At the RPBE on r2SCAN geometries level, the recoil ejection of F from the surface of Si(111) with an on-top H monolayer (one per top Si) in which F replaces H at an areal density of 0.9 nm⁻² (momentum imparted along the outward normal to the topmost atom, F, held to the surface by 1 F-Si bond, 1.15 nm² surface cell at 0 K) (remark: the same calculation in r2SCAN missed its lab check on differences between elements' cohesive energies) shows a frozen-geometry removal energy E_rem of neutral F of 5.60 eV.